Calculated properties

optB88-vdW gives the (001) surface of La₂IrRhB₂N₂ [P4̄m2] (15.0-Å-thick slab) (remark: doubtful: it includes the strain energy of another functional's geometry) a surface energy γ of 1.20 J m-2.

SOGGA11 gives Ta-site Zr in Ti₃Ta₂NbRu₆ [P3̄m1] (1 out of 8) (remark: doubtful: it includes the strain energy of another functional's geometry) an energy of substitution of -0.57 eV.

r2SCAN meta-GGA gives the neutral H interstitial in TiTaAl₄ [Cmcm] (cell size N_atoms = 36) a maximum host-atom displacement of 0.067 Å.

PET-OMat-S (machine-learned potential) gives Co₂Ni₈Zn [C2/m] a bulk modulus of 186 GPa.

DFT (PBEsol) predicts that Cu₂InAlS₂Se₂ [C2] has a harmonic average of the effective mass of holes over crystal directions of 0.275 m0.

r2SCAN+rVV10 predicts that Ti-site Zr in TiMn₂Pt [P4/mmm] (1 out of 8) has an electronic DOS in a window of about ±0.4 eV centered on the Fermi energy of 0.883 states/eV per atom, a cell spin magnetic moment of 0.001 Bohr magnetons and a largest single-site spin moment (m_max) of 3.757 Bohr magnetons.

HSE06 hybrid DFT predicts that a neutral N interstitial in Ta8W [I4/mmm] (27-atom cell, W-rich) (remark: doubtful: it includes the strain energy of another functional's geometry) has a ΔE_f of -3.05 eV.

BLYP gives Pd₅PtB₄ [C2] an electronic DOS in a window of about ±0.4 eV centered on the Fermi energy of 0.164 states/eV per atom.

PBEsol+SOC gives the (100) surface of Co2PtSi2 [P4/mbm] (9.9 Å film) an electronic DOS in a window of about ±0.2 eV centered on the Fermi energy of 0.709 states/eV per atom, a largest single-site spin moment (m_max) of 0.959 Bohr magnetons and a maximum absolute m_orb over all atomic sites of 0.059 Bohr magnetons.

DFT (PBEsol) gives the (001) surface of CrAsSe [P2₁3] (6.0-Å-thick slab) a surface energy γ of 0.70 J m-2.

DFT (PBEsol) predicts that Rh-site Ir in Sc₄Rh₂CoZn [R3̄m] (1 out of 8) has an electronic DOS in a window of about ±0.4 eV centered on the Fermi energy of 0.539 states/eV per atom.

r2SCAN meta-GGA predicts that a neutral Cu-on-Al antisite in AgCuAl6 [Fm-3m] (32-atom cell) has an average nearest-neighbor outward relaxation at the defect site of -0.047 Å and a maximum host-atom displacement of 0.079 Å.

HSE06 hybrid DFT gives thortveitite-type Co₂P₂O₇ a computed widest DOS gap near the Fermi level E_F of 4.438 eV, a computed highest occupied to lowest unoccupied eigenvalue gap of 4.438 eV and a largest single-site spin moment (m_max) of 2.727 Bohr magnetons.

HISS predicts that the (100) surface of La₂YNi [Pnma] (10.4-Å-thick slab) (remark: doubtful: it includes the strain energy of another functional's geometry) has a surface energy γ of 1.05 J m-2.

DFT-LDA predicts that Fe-site Rh (site 1 of 2) in hexagonal BaFeO₃ (1 out of 6) (remark: doubtful: it includes the strain energy of another functional's geometry) has an energy of substitution of 2.25 eV.

DFT (PBEsol) gives the (110) surface of MgAg₈Sn₂ [C2/m] (7.9-Å-thick slab) an electron work function of 4.28 eV.

DFT (PBEsol) predicts that SrCa₂Zn₂Si₂ [R3̄m] (remark: without LO-TO splitting) has a maximum zone-center phonon frequency (no LO-TO splitting) of 325 1/cm.

r2SCAN meta-GGA predicts that TiWCo₈Al₂ [P3m1] has a lattice parameter a of 4.707 Å and a c lattice constant of 7.599 Å.

r2SCAN meta-GGA gives the neutral He interstitial in CsCr₅S₈ [C2/m] (cell size N_atoms = 28) (remark: not the ground state) a maximum host-atom displacement of 0.254 Å.

DFT (PBEsol) gives Al-site Ag (site 1 of 3) in h-TiAl₂ (1 out of 24) an energy of substitution of 0.47 eV.

HSE06 hybrid DFT gives Ru₆CuIr₂Co₆ [Cm] (remark: not the ground state) a magnetic moment of 1.31 μB/atom.

r2SCAN+rVV10 predicts that β-Ni₂P₂O₇ (remark: not the ground state) has a computed widest DOS gap near the Fermi level E_F of 2.542 eV and a computed highest occupied to lowest unoccupied eigenvalue gap of 2.542 eV.

vdW-DF3-opt1 predicts that Nb4Ir5Zn [P4/mmm] (remark: doubtful: it includes the strain energy of another functional's geometry) has a formation energy per atom of -0.49 eV atom⁻¹.

DFT (PBEsol) predicts that Sr₄Mg₅La [P4/mmm] has an elastic constant C33 of 32.67 GPa, an elastic constant C44 of 23.66 GPa, a Poisson's ratio from the Hill-averaged bulk and shear moduli of 0.239, an isotropic aggregate V_P of 3.812 km/s, a transverse wave speed c_T in a polycrystalline solid of 2.233 km/s and a θ_D from elastic constants of 227.7 K.